DFT results

DFT-PBEsol run on Rb₂PbCd₂Se₄ [C2/m], uniaxial strain ε = +3% along [010] finished: E(ε) − E(0) = 3.470 meV atom⁻¹, axial stress under uniaxial loading (tensile positive) = 1.214 GPa
SevenNet-0+D3(BJ) (machine-learned potential) run on beta-GaS [P63/mmc], +3% uniaxial strain along [11-20], other dimensions held finished: E(ε) − E(0) = 4.984 meV atom⁻¹, axial stress under uniaxial loading (tensile positive) = 2.422 GPa
PET-OMAD-S (machine-learned potential) run on Ag₂CuSiTe₄ [I4̄2m], uniaxial strain ε = +3% along [001] finished: E(ε) − E(0) = 2.602 meV atom⁻¹, axial stress under uniaxial loading (tensile positive) = 1.029 GPa
DFT-r2SCAN run on Cu2CdSiSTe2Se [Cm], +2.4% shear strain between [100] and [010] finished: E(ε) − E(0) = 0.693 meV atom⁻¹, τ = 0.383 GPa
DFT-r2SCAN run on Cd2Zn3S2Se3 [R3m], +1% biaxial strain in the (11-20) plane finished: E(ε) − E(0) = 1.630 meV atom⁻¹, ⟨σ_∥⟩ (tension positive) = 1.094 GPa
r2SCAN-L run on ordered Hg₀.₂Zn₀.₈Te [I4̄m2], [100], [001] shear strain component = +3.6% finished: E(ε) − E(0) = 3.177 meV atom⁻¹, τ = 0.956 GPa
DFT-PBEsol run on CdCN₂ [R3̄m], under biaxial strain of +0.5% in the (0001) plane finished: E(ε) − E(0) = 0.265 meV atom⁻¹, ⟨σ_∥⟩ (tension positive) = 0.647 GPa
DFT-r2SCAN run on ordered Cd₀.₇₅Zn₀.₂₅Se₀.₇₅Te₀.₂₅ [Cm], uniaxial strain ε = +1.5% along [100] finished: E(ε) − E(0) = 0.982 meV atom⁻¹, axial stress under uniaxial loading (tensile positive) = 0.733 GPa
vdW-DF-cx run on cubic AlN [F4̄3m], [110], [001] shear strain component = +2.25% finished: E(ε) − E(0) = 2.993 meV atom⁻¹, τ = 4.023 GPa
DFT-PBEsol run on ordered Mg₀.₅Cd₀.₂₅Zn₀.₂₅O [R3̄m], uniaxial strain ε = +1% along [0001] finished: E(ε) − E(0) = 0.693 meV atom⁻¹, axial stress under uniaxial loading (tensile positive) = 2.465 GPa
DFT (LDA) run on ordered Mg₀.₅Zn₀.₂₅Cd₀.₂₅Se [Cm], under biaxial strain of +1% in the (010) plane finished: E(ε) − E(0) = 1.488 meV atom⁻¹, ⟨σ_∥⟩ (tension positive) = 0.907 GPa
DFT-r2SCAN run on ordered Mg₀.₂Zn₀.₈Se₀.₆Te₀.₄ [Cm], under biaxial strain of +2% in the (001) plane, other dimensions fixed finished: E(ε) − E(0) = 7.692 meV atom⁻¹, ⟨σ_∥⟩ (tension positive) = 2.288 GPa
PET-MAD-S 1.6 (machine-learned potential) run on FrRbAg₂Te₂ [P3̄m1], [112̄0], [11̄00] shear strain component = +3.38% finished: E(ε) − E(0) = 1.818 meV atom⁻¹, τ = 0.472 GPa
DFT-PBEsol run on Ga₄N₃As [P3m1], under biaxial strain of +3% in the (101̄0) plane, other dimensions fixed (remark: doubtful) finished: E(ε) − E(0) = 22.28 meV atom⁻¹
DFT-r2SCAN run on Cu4Hg2SiGeS8 [Pm], +0.5% uniaxial strain along [100] finished: E(ε) − E(0) = 0.183 meV atom⁻¹, axial stress under uniaxial loading (tensile positive) = 0.603 GPa
rSCAN run on ordered AlP₀.₅As₀.₂₅Sb₀.₂₅ [Amm2], under biaxial strain of +1.5% in the (001) plane, other dimensions fixed finished: E(ε) − E(0) = 5.318 meV atom⁻¹, ⟨σ_∥⟩ (tension positive) = 2.424 GPa
DFT-PBEsol run on ordered In₀.₅Al₀.₅Sb [R3m], under biaxial strain of -1.5% in the (0001) plane finished: E(ε) − E(0) = 5.012 meV atom⁻¹, ⟨σ_∥⟩ (tension positive) = -1.591 GPa
MEAM (force field) run on dhcp Pd [P6₃/mmc], uniaxial ε_[112̄0] = +1.6%, ε_⊥ = 0 finished: E(ε) − E(0) = 3.010 meV atom⁻¹, axial stress under uniaxial loading (tensile positive) = 3.958 GPa
DFT-HSE06 run on ordered NbAs₀.₅P₀.₅ [Pc], [100], [010] shear strain component = +1.8% finished: E(ε) − E(0) = 1.551 meV atom⁻¹, τ = 1.696 GPa
WC run on zinc-blende GaN, uniaxial strain ε = +2.25% along [111] finished: E(ε) − E(0) = 6.370 meV atom⁻¹, axial stress under uniaxial loading (tensile positive) = 7.919 GPa
DFT-r2SCAN run on AgTlSe [Pnma], under biaxial strain of -2.4% in the (010) plane finished: E(ε) − E(0) = 4.158 meV atom⁻¹, ⟨σ_∥⟩ (tension positive) = -1.148 GPa
DFT-PBEsol run on ordered CoPSe₀.₂₅S₀.₇₅ [R3], under biaxial strain of +2.4% in the (101̄0) plane finished: E(ε) − E(0) = 16.43 meV atom⁻¹, ⟨σ_∥⟩ (tension positive) = 8.032 GPa
rev-vdW-DF2 run on monoclinic InSe, [010], [100] shear strain component = +1.12% finished: E(ε) − E(0) = 0.240 meV atom⁻¹, τ = 0.250 GPa
optB88-vdW run on ordered Zr₀.₅Ti₀.₅Te₂ [P2/m], uniaxial strain ε = -3% along [001] finished: E(ε) − E(0) = 6.106 meV atom⁻¹, axial stress under uniaxial loading (tensile positive) = -2.208 GPa